Computed values

Compound & Symmetry & System & Functional & Result \\
\hline
Ti$_6$Ru$_2$Zn$_3$Cd & I4mm & - & DFT (PBEsol) & bulk modulus 148 GPa \\
Ti$_4$GaSn & P-6m2 & -3% biaxial strain in the (11-20) plane & DFT (r2SCAN) & density of states within about 0.2 eV of the Fermi level 0.887 states/eV per atom; energy relative to the unstrained cell 25.16 meV/atom; mean in-plane stress, positive in tension -8.407 GPa \\